{"formula": "chalcopyrite LiAlTe2", "case": "Al_Te, in the growth limit that most favours this defect", "xc": "r2SCAN+rVV10 with HSE06 band edges", "remark": "further charges may be stable", "formation energy with Fermi level at valence band top (charge +3) [eV]": 0.78, "formation energy with Fermi level at valence band top (charge +2) [eV]": 1.50, "formation energy with Fermi level at valence band top (charge +1) [eV]": 1.64, "formation energy with Fermi level at valence band top (charge 0) [eV]": 3.01, "formation energy with Fermi level at valence band top (charge -1) [eV]": 5.01, "formation energy with Fermi level at valence band top (charge -2) [eV]": 7.91}
{"formula": "low quartz (SiO2)", "case": "Al_Si-Hf_Si associate", "xc": "DFT-HSE06", "remark": "the host may rearrange around Al_Si–Hf_Si(+1)", "binding energy (positive if they attract) (Al_Si(+1) + Hf_Si(0) → Al_Si–Hf_Si(+1)) [eV]": 0.03}
{"formula": "HgWO4 (001)", "sg": "C2/c", "case": "half a plane of Hg termination above 2 O, from the bulk band edges", "xc": "DFT-r2SCAN", "ionization energy [eV]": 7.38}
{"formula": "CuInSnSe4 (100)", "sg": "I-4", "case": "Se termination above half a plane of Se and CuInSn", "xc": "r2SCAN+rVV10", "filled surface states above valence top [eV]": 0.21, "tensile surface stress averaged over directions [N/m]": 0.0}
{"formula": "HgCd3Te4", "sg": "I-42m", "case": "Cd_i", "xc": "DFT-HSE06", "remark": "further charges may be stable", "transition level above valence band (+2/+1) [eV]": 1.12, "transition level below conduction band (+2/+1) [eV]": 0.03, "transition level above valence band (+1/0) [eV]": 1.15, "transition level below conduction band (+1/0) [eV]": 0.00}
{"formula": "Mg6Ir (110)", "sg": "Cmcm", "case": "Mg termination above 2 Mg", "xc": "DFT-r2SCAN", "outer atoms move out from slab middle (Mg) [Å]": -0.41}
{"formula": "Cu3PSe4", "sg": "I-42m", "case": "O_Se, in the growth limit that most favours this defect", "xc": "r2SCAN with HSE06 band edges", "formation energy with Fermi level at valence band top (charge 0) [eV]": 1.07, "formation energy with Fermi level at valence band top (charge -2) [eV]": 3.67}
{"formula": "Li8Nb2O9", "sg": "P-1", "case": "Gd_Li, 2i Wyckoff site with reduced coordinates (0.29, 0.63, 0.05)", "xc": "r2SCAN with HSE06 band edges", "remark": "further charges may be stable", "unpaired electrons outside 4f shells (charge +2)": 0.00, "unpaired electrons outside 4f shells (charge +1)": 1, "unpaired electrons outside 4f shells (charge 0)": 2}
{"formula": "SrCu2GeS4", "sg": "P3221", "case": "Ge_Cu", "xc": "r2SCAN with HSE06 band edges", "unpaired electrons (charge +1)": 0.00, "unpaired electrons (charge -1)": 0.00, "unpaired electrons (charge -2)": 1}
{"formula": "CuPt3O8", "sg": "R-3m", "xc": "r2SCAN+rVV10", "sizes of spin moments (with spin-orbit coupling, Cu) [μB]": 0.90}
{"formula": "Cu2InGaS4", "sg": "I-4", "case": "H_i, in the growth limit that most favours this defect", "xc": "r2SCAN with HSE06 band edges", "formation energy with Fermi level in mid gap [eV]": 1.70}
{"formula": "Ba6Te2Se3S (512)", "sg": "C2/m", "case": "Ba2TeSe (out of Ba6Te2Se3S) termination above Ba4TeSe2S (out of Ba6Te2Se3S) and Ba6Te2Se3S, from the bulk band edges", "xc": "r2SCAN+rVV10", "electron affinity [eV]": 2.62}
{"formula": "orthorhombic Y2Mo3O12 (011)", "sg": "Pbcn", "case": "O (out of 3 O) termination above O, MoO, O, O, O, 2 O (out of 3 O) and O, from the bulk band edges", "xc": "DFT-r2SCAN", "ionization energy [eV]": 8.59}
{"formula": "ScHfCoIr (110)", "sg": "F-43m", "case": "ScHfCoIr termination above ScHfCoIr", "xc": "DFT-r2SCAN", "surface energy [J/m²]": 2.03}
{"formula": "Cd2TeSe (10-12)", "sg": "P3m1", "case": "half a plane of Se termination above Cd, from the bulk band edges", "xc": "DFT-HSE06", "ionization energy [eV]": 6.46}
{"formula": "CsEuBr3 (001)", "sg": "Pnma", "case": "2 Br termination above Br, from the bulk band edges", "xc": "r2SCAN+rVV10", "electron affinity [eV]": 2.14}
{"formula": "NiS2", "sg": "R-3m", "xc": "r2SCAN+rVV10", "nearest neighbours (Ni–S) [Å]": 2.25}
{"formula": "Tl2HfSe3 (100)", "sg": "P21/m", "case": "Tl termination above Se", "xc": "r2SCAN+rVV10", "calculated gap at face [eV]": 0.74}
{"formula": "Sr2Zr3O8", "sg": "C2/m", "case": "v_O, 4i Wyckoff site with reduced coordinates (0.4, 0, 0.55)", "xc": "DFT-HSE06", "remark": "further charges may be stable", "transition level above valence band (+2/+1) [eV]": 3.54, "transition level below conduction band (+2/+1) [eV]": 1.96, "transition level above valence band (+1/0) [eV]": 4.41, "transition level below conduction band (+1/0) [eV]": 1.09}
{"formula": "Pd2ZrGa (100)", "sg": "Fm-3m", "case": "half a plane of Pd termination above ZrGa", "xc": "DFT-r2SCAN", "surface energy [J/m²]": 1.76}
{"formula": "Hg3ZnS4", "sg": "P-43m", "case": "S vacancy", "xc": "DD-RSH-CAM", "transition level above valence band (+2/0) [eV]": 1.01, "transition level below conduction band (+2/0) [eV]": 0.28}
{"formula": "Sn2P2Se6 (010)", "sg": "P21/c", "case": "Se termination above half a plane of Se and Sn", "xc": "r2SCAN+rVV10", "outer atoms move out from slab middle (Se) [Å]": 0.00}
{"formula": "La3CBi (100)", "sg": "Pnma", "case": "La termination above La and C", "xc": "r2SCAN+rVV10", "outer atoms move out from slab middle (La) [Å]": 0.09}
{"formula": "Ba6PdAg (10-10)", "sg": "P-31c", "case": "half a plane of Ba4Pd2 termination above Ba4Ag", "xc": "DFT-r2SCAN", "outer atoms move out from slab middle (Ba) [Å]": -0.58, "outer atoms move out from slab middle (Pd) [Å]": -2.66}
{"formula": "K3AlAs2", "sg": "P-1", "case": "K_i", "xc": "r2SCAN+rVV10 with HSE06 band edges", "transition level above valence band (+1/0) [eV]": 1.09, "transition level below conduction band (+1/0) [eV]": 0.07}
{"formula": "SrCaTeSe", "sg": "R3m", "case": "N on Se's site", "xc": "r2SCAN+rVV10 with HSE06 band edges", "remark": "further charges may be stable", "transition level above valence band (0/-1) [eV]": 0.70, "transition level below conduction band (0/-1) [eV]": 1.71}
{"formula": "m-ZrO2", "case": "C_O-Ca_Zr associate", "xc": "DFT-r2SCAN", "remark": "the host may rearrange around C_O–Ca_Zr(+1)", "binding energy (positive if they attract) (C_O(+3) + Ca_Zr(-2) → C_O–Ca_Zr(+1)) [eV]": 1.81}
{"formula": "BiInTe", "sg": "Pnma", "case": "v_In (q = 0), In-rich conditions", "xc": "r2SCAN+rVV10", "unrelaxed formation energy [eV]": 2.78}
{"formula": "MAB phase Mn2AlB2", "sg": "Cmmm", "case": "(110) surface, ending in Mn over B", "xc": "DFT-r2SCAN", "tensile surface stress averaged over directions [N/m]": 2.3}
{"formula": "SbPS4", "sg": "P-1", "case": "interstitial H", "xc": "r2SCAN+rVV10 with HSE06 band edges", "transition level above valence band (+1/-1) [eV]": 1.59, "transition level below conduction band (+1/-1) [eV]": 1.16}
{"formula": "CsUVO6 (001)", "sg": "P21/c", "case": "O termination above O and U, from the bulk band edges", "xc": "DFT-r2SCAN", "electron affinity [eV]": 3.87}
{"formula": "AgAlTeSe", "sg": "I212121", "case": "v_Se", "xc": "DFT-HSE06", "transition level above valence band (+2/0) [eV]": 0.67, "transition level below conduction band (+2/0) [eV]": 1.40, "transition level above valence band (0/-1) [eV]": 1.65, "transition level below conduction band (0/-1) [eV]": 0.42}